First-principles data

Fe(C2H3N3)(H2O)5³⁺ (aq), octahedral, sextet, ligand bound by 1 ring N, protonated at ring N; ligand, in any protonation state: 1,2,4-triazole by ωB97M-V/SMD//B3LYP-D4 with no outer waters -> Wiberg bond order from Fe to the ligand's ring N 0.31, lowest Wiberg bond order from Fe to water 0.24, highest Wiberg bond order from Fe to water 0.27